First-principles data

a Si dangling bond (backed by two O and one Si) near the interface of SiO2 on Si(111) (1.4 Å into the amorphous SiO2 from interface 1, Fermi level at the VBM of Si, against H2 molecules) was studied in r2SCAN (remark: one site in one model; not checked against measurements), where its E_f from the H-passivated site, q = +1 equals 1.18 eV and its E_f from the H-passivated site, q = 0 equals 1.50 eV.